Calculated properties

| Crystal | Case | Method | Remark | Formation energy relative to 0.875 perovskite SrTiO3 + 0.125 perovskite BaTiO3 [meV per formula unit] |
|---|---|---|---|---|
| perovskite SrTiO3 with 1 Ba for Sr in 8 formula units | stress-free | LDA | not checked against measurements | 13.9 |